Calculated properties

| Compound | Case | Functional | Remark | Result |
|---|---|---|---|---|
| InMe3 adsorbed on fluorinated wurtzite ZnO(10-10), with 11.9 F per nm² | coverage 0.75 per nm², intact | r²SCAN+rVV10 | partly dissociated, with a bond stretched by over 18%; the surface is metastable, as it has a lower form; at best metastable, as a reacted form is lower in r2SCAN+rVV10; a bond of the surface opens | shortest bond from adsorbate In to surface F 2.23 Å; shortest bond from adsorbate C to surface Zn 1.98 Å; largest change in In-C bond length on adsorption 0.532 Å |
| amorphous multicomponent oxide with In, Ga and Zn cations in a mole ratio of 1:4:1 | O atom (of a hydroxyl; neighbours Ga at 1.87 Å (which has 4 O), Ga at 2.11 Å (6 O), Ga at 2.22 Å (5 O); H at 1.008 Å; 1.01 Å from the defect) at an O vacancy holding two H (charge +2; as one H on metal and a hydroxyl; the missing O was bonded to 1 In and 2 Ga; nearest metals Ga at 1.6 Å, Ga at 2.0 Å, In at 2.6 Å, Ga at 3.2 Å and Ga at 3.3 Å) | HSE06 ΔSCF on r²SCAN geometries | a learned potential made the glass; without the cell's charged background, about 0.2 eV higher per unit of positive charge | core-level O 1s binding-energy shift (relative to its element's mean in the defect-free film) 1.27 eV |